compound & space group & theory & average bond length from Rb to its 24 closest atoms [Å] \\
\hline
CsRbNa$_4$B$_2$O$_6$ & Pmm2 & DFT-PBE & 3.359 \\